Simulation summary

r2SCAN+D3(BJ)-ATM run on ordered Sn0.25Ge0.75O2 in #10, substitutional Cl on the O site (site 3 of 4), 1 in 32 finished: substitution energy E_sub = 4.9 eV
mBEEF run on HfZr2TaSe8 in C2/m, Sb substituting for Se (site 4 of 4), 1 in 16 (remark: doubtful: it includes the strain energy of another functional's geometry) finished: substitution energy E_sub = 2.5 eV